DFT results

1. Ca₆Sn₂NF [Fm-3m, cubic]: DFT (r2SCAN) crystallographic density Dx 3.63 g cm⁻³, energy above the convex hull of competing phases -46 meV/atom, E_coh 3.91 eV atom⁻¹
2. Cs₄O (cesium oxide) [I4₁/amd, tetragonal]: rev-vdW-DF2 crystallographic density Dx 2.36 g cm⁻³, energy above the convex hull of competing phases 37 meV/atom, Fermi-level density of states 0.60 per eV per atom
3. LiCrPO₄ [P2₁/m, monoclinic]: r²SCAN+U crystallographic density Dx 3.48 g cm⁻³, energy above the convex hull of competing phases 45 meV/atom
4. Ba₂(O₂)F₂ [C2/m, monoclinic]: DFT (r2SCAN) crystallographic density Dx 5.29 g cm⁻³, energy above the convex hull of competing phases 18 meV/atom, E_coh 5.04 eV atom⁻¹
5. RuAgSn₄ intermetallic [I4/mcm, tetragonal]: r²SCAN+rVV10 crystallographic density Dx 8.97 g cm⁻³, energy above the convex hull of competing phases 38 meV/atom, E_coh 4.03 eV atom⁻¹, Fermi-level density of states 0.38 per eV per atom
6. AgTe2 [Pa-3]: DFT (r2SCAN) crystallographic density Dx 6.98 g cm⁻³, energy above the convex hull of competing phases 16 meV/atom, E_coh 2.51 eV atom⁻¹, Fermi-level density of states 0.59 per eV per atom
7. Ce₃Os intermetallic [Pnma, orthorhombic]: DFT (r2SCAN) crystallographic density Dx 8.97 g cm⁻³, energy above the convex hull of competing phases 17 meV/atom, E_coh 5.15 eV atom⁻¹, Fermi-level density of states 1.74 per eV per atom
8. Cu₇Ag intermetallic [Pmmm, orthorhombic]: DFT (r2SCAN) crystallographic density Dx 9.39 g cm⁻³, energy above the convex hull of competing phases 50 meV/atom, E_coh 3.72 eV atom⁻¹, Fermi-level density of states 0.27 per eV per atom
9. Mn2VO5 [Pnma]: DFT (r2SCAN) crystallographic density Dx 4.14 g cm⁻³, energy above the convex hull of competing phases 33 meV/atom, E_coh 5.43 eV atom⁻¹
10. ScNi5 [F-43m]: DFT (r2SCAN) crystallographic density Dx 7.69 g cm⁻³, energy above the convex hull of competing phases 41 meV/atom, E_coh 4.78 eV atom⁻¹, Fermi-level density of states 1.06 per eV per atom
11. Cr5(PO4)4 [P-1]: r²SCAN+U crystallographic density Dx 3.55 g cm⁻³, energy above the convex hull of competing phases 45 meV/atom
12. ScAg₂Al intermetallic [Fm-3m, cubic]: DFT (r2SCAN) crystallographic density Dx 6.77 g cm⁻³, energy above the convex hull of competing phases -11 meV/atom, E_coh 3.67 eV atom⁻¹, Fermi-level density of states 0.37 per eV per atom
13. AgZn₃InS₅ (silver zinc indium sulfide) [P1, triclinic]: DFT (r2SCAN) crystallographic density Dx 4.48 g cm⁻³, energy above the convex hull of competing phases 15 meV/atom, E_coh 3.24 eV atom⁻¹
14. SmCoIn₅ intermetallic [P4/mmm, tetragonal]: DFT (r2SCAN) crystallographic density Dx 8.30 g cm⁻³, energy above the convex hull of competing phases 1 meV/atom, Fermi-level density of states 0.31 per eV per atom
15. CuIn₂AsS₂ [I-4m2, tetragonal]: r²SCAN+rVV10 crystallographic density Dx 5.15 g cm⁻³, energy above the convex hull of competing phases 33 meV/atom, E_coh 3.62 eV atom⁻¹
16. GaAl₂N₃ (gallium aluminum nitride) [Cm, monoclinic]: DFT (r2SCAN) crystallographic density Dx 4.27 g cm⁻³, energy above the convex hull of competing phases 6 meV/atom, E_coh 5.36 eV atom⁻¹